First-principles data

Within HSE06, Ge on Hf's site in HfSiO4 (I41/amd) (net spin 0 μB at charge 0 and 1 μB at charge -1) (remark: one charge is never the lowest (negative U)) is found to have a ΔQ in the one-dimensional configuration coordinate diagram (0/-1) of 3.04 amu^½ Å and a largest atomic displacement between the 0 and -1 charge states of 0.22 Å.
Within r2SCAN, vanadium replacing titanium in tetragonal strontium titanium trioxide (net spin 0 μB at charge +1 and 1 μB at charge 0) (remark: depends on the cell's size; may include a distortion of the host itself) is found to have a ΔQ in the one-dimensional configuration coordinate diagram (+1/0) of 2.14 amu^½ Å and a largest atomic displacement between the +1 and 0 charge states of 0.14 Å.